We ran PBE0-D3(BJ)/SMD//B3LYP-D4 with no outer waters and a literature proton hydration energy on [Hf(C4H4O6)(H2O)6]²⁺ = [Hf(C4H3O6)(H2O)5]⁺ + H2O + H⁺ (aqueous) (ligand, in any protonation state: L-tartrate) (remark: the same calculation in ωB97M-V/SMD missed its lab check; the method's mean absolute error on like measurements is 4.1 log units) and found that its acidity constant pK_a at 25 °C is -2.9.

When the dissociation of [Ce(C2H5O7P2)(H2O)6] into [Ce(C2H4O7P2)(H2O)4]⁻, H⁺ and 2 H2O in water (ligand, in any protonation state: 1-hydroxyethane-1,1-diphosphonate) is calculated with ωB97M-V/SMD//B3LYP-D4 with 12 explicit outer waters (remark: this method missed its lab check; the method's mean absolute error on like measurements is 1.6 log units), the acidity constant pK_a at 25 °C is 5.7 and the ΔrG° at 25 °C is 32.7 kJ/mol.

When [Zr(H2PO4)(OH)(H2O)6]²⁺ = [Zr(HPO4)(OH)(H2O)4]⁺ + 2 H2O + H⁺ (aqueous) (ligand, in any protonation state: phosphate) is calculated with ωB97M-V/SMD//B3LYP-D4 with no outer waters and a literature proton hydration energy (remark: this method missed its lab check; the method's mean absolute error on like measurements is 4.1 log units), the acidity constant pK_a at 25 °C is -6.6 and the ΔrG° at 25 °C is -37.4 kJ/mol.

We ran ωB97M-V/SMD//B3LYP-D4 with no outer waters and a literature proton hydration energy on the aqueous-phase conversion of [Ta(C6H5O7)(OH)3]⁻ to [TaO(C6H5O7)(OH)2]²⁻ with release of H⁺ (ligand, in any protonation state: citrate) (remark: this method missed its lab check; the method's mean absolute error on like measurements is 4.1 log units) and found that its acidity constant pK_a at 25 °C is 5.3 and its ΔrG° at 25 °C is 30.0 kJ/mol.